DFT results

rev-vdW-DF2 predicts that the elementary step HCOOH* ⟶ COOH* + H* on a Ru(10$\bar{1}$5) surface precovered with 2,3-dimethylbutadiene at 1.2 nm⁻² (1.69 nm² cell, dmbd: 2,3-dimethylbutadiene) (remark: this method missed its lab check on clean surfaces' barriers) has an activation barrier for the back reaction starting from separately adsorbed products of 1.09 eV.

r2SCAN+rVV10//rev-vdW-DF2 gives the splitting of surface-bound SiHCl$_3$ into adsorbed SiHCl$_2$ and one chlorine adatom on the silicon-terminated (112) face of tetragonal MoSi$_2$ precovered with 5.6 iodine atoms per square nanometer (surface cell area 1.24 nm²) (remark: the same calculation in rev-vdW-DF2 missed its lab check on clean surfaces' barriers; the surface itself rearranges; the layer rearranges into a higher form than its reference, and a lower one may exist; the barrier may be too high, as the path starts above the reactants' lowest state; the search may have missed a lower arrangement of the layer) an activation barrier for the back reaction starting from separately adsorbed products of 1.52 eV.